When cubic NbCo<sub>4</sub>Ni (space group #216) is calculated with DFT (r2SCAN), the lattice constant a is 6.601 Å. We ran hybrid DFT (HSE06) on cadmium at the gallium position in monoclinic Ga<sub>2</sub>Ti<sub>2</sub>O<sub>7</sub> (space group #14) (1 in 8) and found that its lattice constant a is 5.216 Å, its lattice constant b is 9.848 Å, its lattice constant c is 5.505 Å, its mean distance from the doped site to its 5 nearest neighbours is 2.261 Å and its change in volume per atom is 0.141 %. When nickel at the copper position in tetragonal Hf<sub>4</sub>CuZn (space group #123) (1 in 4) is calculated with DFT (r2SCAN), the lattice constant a is 3.173 Å, the lattice constant c is 11.23 Å, the mean distance from the doped site to its 12 nearest neighbours is 2.925 Å and the change in volume per atom is -0.595 %. We ran r2SCAN+D3(BJ) on lead at the vanadium position in 1T-vanadium disulfide (space group #164) (1 in 9) and found that its lattice constant a is 3.363 Å, its lattice constant c is 5.612 Å, its mean distance from the doped site to its 6 nearest neighbours is 2.601 Å and its change in volume per atom is 5.632 %. We ran DFT (r2SCAN) on lithium at the gallium position in tetragonal YAu<sub>2</sub>Ga<sub>2</sub> (space group #139) (1 in 10) and found that its lattice constant a is 3.991 Å, its lattice constant c is 12.33 Å, its mean distance from the doped site to its 8 nearest neighbours is 2.707 Å and its change in volume per atom is -0.400 %. When Ta substituting for Ti (site 1 of 2) in Ti3GeO8 (space group P-4m2) (1 in 12) is calculated with DFT (r2SCAN), the lattice constant a is 3.755 Å, the lattice constant c is 9.638 Å, the mean distance from the doped site to its 6 nearest neighbours is 1.970 Å and the change in volume per atom is 1.002 %. When Bi substituting for Sc in Sc2SbSe (space group R-3m) (1 in 14) is calculated with DFT (r2SCAN), the lattice constant a is 4.034 Å, the lattice constant c is 20.00 Å, the mean distance from the doped site to its 6 nearest neighbours is 3.092 Å and the change in volume per atom is 2.792 %. When tetragonal SrMg<sub>2</sub>N<sub>2</sub> (space group #99) is calculated with DFT (r2SCAN), the lattice constant a is 3.770 Å and the lattice constant c is 5.721 Å. Experiment gives NbCrSi (P-62m) a = 6.598, c = 3.359 Å (Fe2P type, X-ray diffraction) and a density of 6.6 g/cm³ (Fe2P type, direct density measurement). We ran DFT-PBEsol on NbCrSi (space group P-62m) and found that its lattice constant a is 6.584 Å, its lattice constant c is 3.280 Å, its density is 6.998 g/cm³, its mean distance to the nearest neighbour is 2.459 Å and its shortest distance between two atoms is 2.342 Å. When gold at the germanium position in orthorhombic ordered AgGe<sub>0.5</sub>Si<sub>0.5</sub>Te<sub>2</sub> (space group #42) (1 in 4) is calculated with DFT (r2SCAN), the lattice constant a is 8.461 Å, the lattice constant b is 9.543 Å, the lattice constant c is 12.24 Å, the mean distance from the doped site to its 4 nearest neighbours is 2.838 Å and the change in volume per atom is 0.385 %. When palladium at the nickel position (site 9 of 9) in orthorhombic Mn<sub>2</sub>Fe<sub>2</sub>Co<sub>3</sub>Ni<sub>9</sub> (space group #25) (11.1% Pd) is calculated with DFT-PBEsol, the lattice constant a is 3.522 Å, the lattice constant b is 3.561 Å, the lattice constant c is 13.99 Å, the mean distance from the doped site to its 12 nearest neighbours is 2.547 Å and the change in volume per atom is 3.201 %. When silver at the lead position (site 5 of 6) in monoclinic Pb<sub>6</sub>S<sub>2</sub>Se<sub>3</sub>Te (space group #6) (1 in 12) is calculated with DFT (r2SCAN), the lattice constant a is 7.415 Å, the lattice constant b is 4.334 Å, the lattice constant c is 10.68 Å, the mean distance from the doped site to its 6 nearest neighbours is 2.983 Å and the change in volume per atom is -2.465 %. When germanium at the antimony position (site 1 of 4) in rhombohedral In<sub>2</sub>Ga<sub>5</sub>P<sub>3</sub>Sb<sub>4</sub> (space group #160) (8.33% Ge) is calculated with DFT (r2SCAN), the lattice constant a is 4.195 Å, the lattice constant c is 72.48 Å, the mean distance from the doped site to its 4 nearest neighbours is 2.439 Å and the change in volume per atom is -1.357 %. Experimentally, CeN (Fm-3m) has a = 5.02 Å (NaCl type). When cubic cerium nitride (CeN) (space group #225) is calculated with DFT-PBEsol, the lattice constant a is 4.989 Å. We ran DFT (r2SCAN) on aluminum at the magnesium position (site 1 of 3) in tetragonal SrMg<sub>6</sub>Ga<sub>2</sub> (space group #123) (1 in 24) and found that its lattice constant a is 4.535 Å, its lattice constant c is 10.16 Å, its mean distance from the doped site to its 12 nearest neighbours is 3.136 Å and its change in volume per atom is -1.077 %. We ran DFT (r2SCAN) on palladium at the silver position in hexagonal ScAgGa (space group #187) (16.7% Pd) and found that its lattice constant a is 4.447 Å, its lattice constant c is 3.192 Å, its mean distance from the doped site to its 3 nearest neighbours is 2.553 Å and its change in volume per atom is -1.098 %. When hexagonal CaYPt<sub>4</sub>Sn<sub>2</sub> (space group #187) is calculated with DFT (r2SCAN), the lattice constant a is 4.532 Å and the lattice constant c is 9.128 Å. We ran DFT (r2SCAN) on Ca2NbNi3As4 (space group C222) and found that its lattice constant a is 5.834 Å, its lattice constant b is 5.846 Å and its lattice constant c is 10.11 Å. When tetragonal Mg<sub>2</sub>ScSn (space group #123) is calculated with DFT (r2SCAN), the lattice constant a is 4.356 Å and the lattice constant c is 4.563 Å. When Ca3Pt7Zn2 (space group C2/m) is calculated with DFT (r2SCAN), the lattice constant a is 9.469 Å, the lattice constant b is 5.468 Å and the lattice constant c is 8.980 Å. When germanium at the aluminum position in gadolinium aluminate perovskite (1 in 8) is calculated with DFT-PBEsol, the lattice constant a is 5.309 Å, the lattice constant b is 7.451 Å, the lattice constant c is 5.255 Å, the mean distance from the doped site to its 6 nearest neighbours is 1.895 Å and the change in volume per atom is 0.819 %. We ran DFT (r2SCAN) on orthorhombic Ti<sub>3</sub>Ir<sub>2</sub>PdZnIn<sub>2</sub> (space group #38) and found that its lattice constant a is 3.051 Å, its lattice constant b is 12.96 Å, its lattice constant c is 7.501 Å, its density is 10.41 g/cm³, its mean distance to the nearest neighbour is 2.621 Å and its mean distance from Ti to its 13 nearest neighbours is 2.926 Å. We ran DFT (r2SCAN) on rhombohedral Ba<sub>6</sub>PtAu<sub>2</sub>P (space group #146) and found that its lattice constant a is 8.044 Å and its lattice constant c is 22.70 Å. We ran DFT (r2SCAN) on hexagonal Ti<sub>2</sub>VC (space group #194) and found that its lattice constant a is 2.957 Å and its lattice constant c is 14.03 Å.